Calculated properties

- reduced-density amorphous InGaZnO4 (ρ = 5.24 g cm⁻³), O atom (bonded to 2 Ga and 1 Zn; 3.14 Å from the defect) at an O vacancy holding one H (charge -1; as H on metal; the missing O was bonded to 2 In, 1 Ga and 1 Zn; nearest metals Zn at 1.8 Å, Ga at 1.9 Å, In at 2.0 Å, In at 2.6 Å and In at 3.8 Å): HSE06 on r2SCAN geometries (remark: such values missed their lab check; a learned potential made the glass; it may ionize in a larger cell; metals trap two of the electrons, and in HSE06 such forms are almost never as stable as charge +1) ¹⁷O quadrupolar coupling constant C_Q 5.13 MHz